Crystal	Symmetry	System	Method	Remark	Result
Li4Si2TeSe4S	Cm	-	PBEsol	-	static ε_r 8.0
radium scandium copper oxide (Ra2ScCuO4)	P4/mmm	Sn atom occupying a Sc lattice site (SnSc), site fraction 1/4	LDA	doubtful: it includes the strain energy of another functional's geometry	substitution energy 5.94 eV